Simulation summary

- rhombohedral Al2SeS (space group R3m), 2D sheet, 1 layer: PBE+D3(BJ) cleavage energy E_cl 0.28 J m⁻²
- HfZrS4 (space group C2/m), sheet, 4 layers: DFT (LDA) cleavage energy E_cl 0.26 J m⁻²
- tetragonal YOI (space group P4/nmm), 2D sheet, 2 layers: SevenNet-l3i5+D3(BJ) (machine-learned potential) cleavage energy E_cl 0.29 J m⁻²
- orthorhombic SnO (space group Pmn2_1), 2D sheet, 4 layers: DFT (LDA) (remark: doubtful: it includes the strain energy of another functional's geometry) cleavage energy E_cl 0.29 J m⁻²
- monoclinic InGaSe2 (space group Cm), 2D sheet, 1 layer: PBE+D3(BJ) cleavage energy E_cl 0.30 J m⁻²
- α-MgCl2 (space group R-3m), sheet, 2 layers: PET-OMat-S+D3(BJ) (machine-learned potential) cleavage energy E_cl 0.21 J m⁻²
- hexagonal BN (space group P-6m2), 2D sheet, 2 layers: vdW-DF-cx cleavage energy E_cl 0.57 J m⁻²
- monoclinic TiSn2S6 (space group C2/m), 2D sheet, 2 layers: PET-OMat-S+D3(BJ) (machine-learned potential) cleavage energy E_cl 0.37 J m⁻²
- tetragonal NiBNBi (space group P4/nmm), 2D sheet, 1 layer: PBE+D3(BJ) cleavage energy E_cl 0.88 J m⁻²
- monoclinic GaTe (space group C2/m), 2D sheet, 1 layer: PBE+D4 (remark: doubtful: it includes the strain energy of another functional's geometry) cleavage energy E_cl 0.49 J m⁻²
- trigonal Ti2S2Se (space group P-3m1), 2D sheet, 2 layers: PBE+D3(BJ) cleavage energy E_cl 0.43 J m⁻²
- alpha-GeSe, 2D sheet, 3 layers: DFT (LDA) (remark: doubtful) cleavage energy E_cl 0.40 J m⁻²